Calculated properties

IrPt3Si4 (space group Pm), -0.75% biaxial strain in the (001) plane by DFT (PBE) => mean density of states in a window of roughly ±0.2 eV centred on E_F 0.241 states/eV per atom, E_strained − E_unstrained 1.704 meV atom⁻¹, average of the two in-plane principal stresses (tension taken as positive) -2.414 GPa
TiNbN2 (space group P4/mmm), +0.8% biaxial strain in the (110) plane by DFT (LDA) => mean density of states in a window of roughly ±0.2 eV centred on E_F 0.467 states/eV per atom, E_strained − E_unstrained 2.986 meV atom⁻¹, average of the two in-plane principal stresses (tension taken as positive) 6.394 GPa